Computed values

With r²SCAN with HSE06's shift, we obtain for amorphous Sb–Te–Se (30 at.% Sb, 38 at.% Te and 32 at.% Se) (remark: a learned potential made the glass; this method failed a lab check: Tauc gap, between like materials) a theoretical Tauc gap of 0.855 eV.